{"formula": "α-cristobalite SiO2(101) with 4.9 single silanols per nm²", "case": "reaction O-InMe2* + NH2 → O-InMe(CH2)* + NH3 (hydrogen abstraction by a radical; following O-H* + InMe3 → O-InMe2* + CH4; the grafted In is bonded to one O and one OH of the surface), 1.63 nm² cell", "xc": "HSE06-D3(BJ)//r2SCAN+rVV10", "calculated E_gap (thin slab, incl. surface states, before reaction) [eV]": 5.88, "vacuum-aligned highest occupied eigenvalue of the initial slab [eV]": -7.14, "E_LUMO of the slab vs. vacuum (before the step) [eV]": -1.26, "calculated HOMO–LUMO gap of the thin slab at the TS (including surface states) [eV]": 3.13, "calculated gap between the highest occupied and lowest unoccupied levels of the reacted thin slab (surface states included, any gaseous product removed) [eV]": 3.85, "E_HOMO (slab, vs. vacuum, after reaction, any gas product removed) [eV]": -6.41}
{"formula": "H-covered Si(111)", "case": "reaction Si3H8(g) + H* → Si2H5* + SiH4(g) (exchange with a surface group; the molecule's Si atom gives one of its own H atoms to the leaving group, and takes the surface's) at a surface Si atom, 1.15 nm² cell", "xc": "HSE06-D3(BJ)//r2SCAN+rVV10", "remark": "its k-points omit Γ, so the gap may be too wide; the saddle covers only part of the step", "calculated HOMO–LUMO gap of the thin slab at the TS (including surface states) [eV]": 1.68}